First-principles data

According to r2SCAN+rVV10, C$_{18}$H$_{14}$MnN$_8$O$_4$ (space group No. 2) has a bulk/shear modulus ratio of 2.63, a longitudinal sound velocity of 3.96 km s⁻¹, a v$_t$ of 1.99 km s⁻¹, an average sound velocity of 2.23 km s⁻¹, a Debye temperature θ$_D$ of 294 K and a κ$_L$,min of 0.87 W m-1 K-1. At the DFT (r2SCAN) level, Y$_6$C$_2$TeSe$_3$ (space group No. 12) shows a plasma energy of 2.67 eV, a r.m.s. Fermi speed of 4.01 ×10⁵ m/s, a ρ$_0$ × λ of 30.1 ×10⁻¹⁶ Ω m², a minimum unscreened plasma frequency of 2.24 eV, an ω$_p$,max of 3.30 eV and a ρλ product along the best axis of 20.7 ×10⁻¹⁶ Ω m².